First-principles data

* LuFe4Si2 [Cmmm]: r²SCAN maximum on-site magnetic moment 2.47 μB, saturation magnetic polarisation J$_{s}$ 1.05 T, magnitude of the spin polarization at the Fermi level 45 %
* CuSe [P21/c]: r2SCAN+rVV10 modulus of rigidity 13 GPa, E 35 GPa
* superfluorous phase B (Mg$_{10}$Si$_{3}$O$_{14}$F$_{4}$): HSE06 theoretical E$_{gap}$ 6.96 eV
* YCuNiS$_{4}$ [Pc, no. 7]: r2SCAN+rVV10 V/N 17.5 Å³ per atom
* Fe3Pd3Pt2 [C222]: r²SCAN modulus of rigidity 79 GPa, E 211 GPa
* Mg$_{2}$(CH$_{2}$O$_{2}$N)(BO$_{3}$) [C2, no. 5], (11$\bar{1}$) facet: r2SCAN+rVV10 surface energy 0.72 J m⁻²
* Li$_{3}$FeN$_{2}$ [Pmma, no. 51]: r²SCAN modulus of rigidity 90 GPa, E 211 GPa
* CaCu$_{3}$O$_{4}$ [Cmmm, no. 65]: r2SCAN+U+rVV10 V/N 11.8 Å³ per atom
* CsCe(CO3)2 [C2/c]: r2SCAN+rVV10 modulus of rigidity 22 GPa, E 58 GPa
* Be$_{4}$BP [Pnma, no. 62]: r²SCAN compression modulus 122 GPa
* RbAl(SeO$_{4}$)$_{2}$ [P$\bar{3}$, no. 147]: HSE06 theoretical E$_{g}$^dir 5.99 eV
* FeTiB2O6 [Immm]: r2SCAN+U E$_{f}$ -2.49 eV per atom
* B$_{4}$AsP$_{3}$ [P$\bar{4}$3m, no. 215]: r2SCAN+rVV10 E$_{f}$ -0.39 eV per atom
* SrCu$_{3}$O$_{4}$ [Cmmm, no. 65]: r2SCAN+U E$_{f}$ -1.38 eV per atom
* Bi$_{2}$SiSe$_{5}$ [P2$_{1}$/c, no. 14]: r2SCAN+rVV10 density 5.95 g/cm^3, formation energy ΔE$_{cp}$ relative to the most competing phases 99 meV per atom, atomisation energy per atom 3.29 eV per atom
* FeRh$_{3}$Bi$_{12}$ (11$\bar{2}$0) [R$\bar{3}$, no. 148], spin polarisation off: LDA surface energy 0.85 J m⁻²
* RuVO5 [Pnma]: r2SCAN+rVV10 net spin moment 0.00 Bohr magnetons per atom
* Zn$_{3}$AlCrN$_{4}$ [P2$_{1}$/c, no. 14]: r2SCAN+rVV10 net spin moment 0.00 Bohr magnetons per atom
* AlTiTaN$_{4}$ [C2/m, no. 12]: r²SCAN density 7.69 g/cm^3, formation energy ΔE$_{cp}$ relative to the most competing phases 150 meV per atom, atomisation energy per atom 6.42 eV per atom, total DOS at the Fermi energy 0.12 per eV per atom
* RbAu [Fm$\bar{3}$m, no. 225]: r²SCAN density 5.57 g/cm^3, atomisation energy per atom 2.33 eV per atom [observed: RbAu (CsCl type, Pm-3m): density 6.78 g/cm³]
* NaYVO$_{4}$ [P$\bar{4}$2$_{1}$m, no. 113]: r2SCAN+U V/N 12.1 Å³ per atom
* GeV$_{2}$S$_{5}$ [P$\bar{4}$m2, no. 115]: r2SCAN+rVV10 E$_{f}$ -0.91 eV per atom
* AuVCl$_{6}$ [P$\bar{1}$, no. 2]: r2SCAN+U+rVV10 (remark: the magnetic order is undecided) maximum on-site magnetic moment 1.75 μB, saturation magnetic polarisation J$_{s}$ 0.11 T, energy gain of the FM state over the most stable alternative spin configuration 0.0 meV per magnetic atom
* SrTiO$_{2}$ [C2/m, no. 12]: r2SCAN+U V/N 14.7 Å³ per atom
* CaPdAs [Pnma, no. 62]: the RPA on formation and cohesion (on r2SCAN's orbitals) atomisation energy per atom within the random phase approximation (RPA) 3.63 eV per atom
* LiNO3 [R-3c]: G₀W₀@r2SCAN smallest vertical quasi-particle gap at the G₀W₀ level with an r²SCAN reference 7.77 eV, direct QP gap minus fundamental QP gap (G_0W_0 from r2SCAN) 0.42 eV
* Ca$_{2}$Si$_{3}$S [R$\bar{3}$m, no. 166]: r²SCAN V/N 22.2 Å³ per atom
* VPdSb$_{2}$ [P$\bar{3}$m1, no. 164]: r2SCAN+rVV10 E$_{f}$ -0.28 eV per atom
* KBe$_{4}$P$_{3}$ [P4/mmm, no. 123]: r²SCAN V/N 15.7 Å³ per atom
* Li$_{2}$CoSn$_{5}$ [I$\bar{4}$2d, no. 122], double counting: fixed, bands: pbesol, kelvin: 600: PBEsol+DMFT at 600 K with a fixed double counting magnetic-ion character at the poorer band edge in DMFT, set to 0 if gapless or if a wide band determines the gap 0.00 %
* Mg$_{2}$Ta$_{2}$O$_{5}$ [C2/m, no. 12]: r²SCAN V/N 11.0 Å³ per atom
* Cu$_{3}$HgMnSbO$_{6}$ [C2, no. 5]: r2SCAN+U theoretical E$_{gap}$ 0.00 eV